Simulation summary

[WC] Al4ZnMgO8 (F-43m) (remark: doubtful): hole eff. mass (directional harmonic avg.) = 1.042 mₑ
[PET-MAD-S 1.6+D3(BJ) (machine-learned potential)] ordered In0.25Ga0.75Se (P3m1): atomic volume = 25.5 Å3/atom
[PBE] NiPdGe2 (Pmn2_1): maximum first-shell Ge–neighbour separation r_max = 2.929 angstrom
[MACE-MPA-0+D3(BJ) (machine-learned potential)] ordered GaSe0.5S0.5 (P3m1): ΔHf = -0.65 eV/atom
[PW91] Sb2STe2 (R3m): theoretical smallest valence-to-conduction band gap at the same k-point = 0.475 eV
[PBE] SbGa5P3As3 (P3m1), at 4.5 GPa: DOS within ~0.4 eV of EF = 0.246 states/eV per atom
[PBEsol] Cs2NaBiF6 (Fm-3m), on the lattice of Cs2CuBiF6: lowest q = 0 optical phonon frequency ν_opt (minus sign if imaginary) = 49.95 1/cm
[PET-OMat-S+D3(BJ) (machine-learned potential)] ordered W0.75Mo0.25S2 (Pmm2), (010) plane strained biaxially by -1%: atomic volume = 17.3 Å3/atom
[PBEsol] Ba2NiCl4I2 (I4/mmm): magnetization M = 0.22 μB per atom
[PW91] TiTaCo6 (P4/mmm), +3% uniaxial strain along [100]: DOS within ~0.2 eV of EF = 1.081 states/eV per atom
[r2SCAN] half-Heusler NbCoSb (F-43m): DOS within ~0.2 eV of EF = 1.283 states/eV per atom, mean Fermi velocity ⟨vF⟩ = 2.343 10⁵ m/s
[PBE] FeNaN (P6_3mc): lowest q = 0 optical phonon frequency ν_opt (minus sign if imaginary) = 52.60 1/cm
[PBEsol] GeSi2C3 (I-4m2) (remark: without LO-TO splitting): highest optical phonon frequency at Γ = 846 1/cm
[PET-OMat-S (machine-learned potential)] FeRuBi2O6 (C2/m): atomic volume = 12.9 Å3/atom
[PBEsol] In4Ag2LiNaS8 (C2): theoretical smallest valence-to-conduction band gap at the same k-point = 1.098 eV
[PET-OMAD-S (machine-learned potential)] monoclinic CoGe, (001)-plane biaxial strain: +2.4%, cell clamped out of plane: E(ε) − E(0) = 16.67 meV per atom, average in-plane stress (tensile positive) = 8.151 GPa